When the recoil ejection of SiBr3(SiH) from the surface of initially clean Si(100)-p(2×2) (asymmetric dimers) with 6.8 HBr/nm² added (kick along the outward normal to the group SiBr3(SiH) as a whole, which has 2 Si-Si bonds to the surface and whose Si lies 3.10 Å below the highest atom, 1.18 nm² cell at 0 K, one trajectory after a recoil of 7.341 eV) is calculated with r2SCAN molecular dynamics, the greatest force pulling the SiBr3(SiH) back is 3.33 eV/Å, the rise of the SiBr3(SiH) at the greatest force is 1.90 Å, the angle of its flight from the normal (as the SiBr3(SiH) comes clear) is 14 degrees, the kinetic energy of its lateral motion (as the SiBr3(SiH) comes clear) is 0.01 eV, the kinetic energy of its rotation and vibration (as the SiBr3(SiH) comes clear) is 0.75 eV and the kinetic energy of the slab (as the SiBr3(SiH) comes clear) is 0.41 eV.